Simulation summary

Compound, Symmetry, Case, Theory, Remark, Calculated band-gap energy [eV]
Li2MnTeO6, C2, -, HISS, -, 4.7
Y₄CuIn, P2₁/m, -, SCAN+rVV10, -, 0.0
La2WMoC3, Cm, "(010) surface, 5.1 Å film", HISS, -, 0.0
ZrNbN(101) slab, P4/nmm, t_film = 9.1 Å, HSE06 hybrid DFT, -, 0.0
RbClF, I4/mmm, "(100) surface, 7.9 Å film", HSE06 hybrid DFT, -, 4.0
Hf₃NbC₂Si₂(11-20) slab, P3m1, t_film = 4.8 Å, HSE06 hybrid DFT, -, 0.0
Sc₃SeS₂(001) slab, Immm, t_film = 5.6 Å, HSE06 hybrid DFT, -, 0.0
Mn₂ZrWO₈(010) slab, Cmmm, t_film = 7.0 Å, HSE06 hybrid DFT, not the ground state, 3.0
Sn4SSe7, Cm, "sheet, 2 layers", SCAN, -, 1.0
PdAuBi₄(010) slab, P2₁/c, t_film = 3.4 Å, HSE06 hybrid DFT, -, 0.0
AuAlS₂, R-3m, -, HSEsol, -, 2.4
ZnSb₂, P4₃2₁2, -, DFT-LDA, -, 0.6
Nb₂Mo₂CN₃(110) slab, P2/m, t_film = 5.1 Å, HSEsol, -, 0.0
Ga₂SSe₂(010) slab, Cm, t_film = 11.3 Å, GGA-PBEsol, -, 1.6
TaCo₂Ni(0001) slab, R-3m, t_film = 12.3 Å, HSE06 hybrid DFT, -, 0.0
In3Te2, -, "(11-20) film, about 9 Å thick, with Al for the outermost In", r2SCAN meta-GGA, -, 0.0